When HfTe2 [C2/m] is calculated with GGA-PBEsol, the density of states within about 0.4 eV of the Fermi level is 0.283 states/eV per atom. When Al1 As2 Ga2 Sb1 [C222, orthorhombic] is calculated with GGA-PBEsol, the density of states within about 0.4 eV of the Fermi level is 0.350 states/eV per atom and the highest zone-centre vibration of the computed cell is 276.5 cm⁻¹.